Computed values

Q: What does r2SCAN on r2SCAN+rVV10 geometries give for a surface W atom (bonded to H and 10 W; level with the adsorbate-free surface's top heavy atom; one of 2 alike) beside reacted HI (split into I (on W) and H (on W)) on pristine tungsten (110) substrate (adsorption density 0.88 nm⁻²) (remark: other products may be lower)?
A: The Bader charge of W (ground state) is 0.14 e, the Bader charge of W (with the core hole, counting its charge) is -0.45 e and the range of the initial-state W 4f7/2 shifts over the like atoms (highest less lowest) is 0.06 eV.

Task: estimate the r²SCAN result for an added W atom (bonded to 5 O at 1.88 to 2.53 Å and 1 W at 2.69 Å; 2.4 Å into the amorphous Al2O3 from the electrode's outer plane) at W on Al's site (2.4 Å into the amorphous Al2O3 from the electrode's outer plane) in a stack of W(110)/a-Al2O3/W(110) MIM structure with 6.2 added oxygen atoms per nm² (remark: one small model of the interface; the stack has a lower, rebuilt form; includes a wider rearrangement of the stack).
Answer: Bader charge of W (ground state) 1.95 e and gain of electrons on the atom with a core hole (in the bands within about 1 eV of the Fermi level) 0.54